Simulation summary

compound  space group  system  functional  maximum local spin moment [μB]
AgCuF6  R-3  -1.2% biaxial strain in the (11-20) plane  TASK  0.944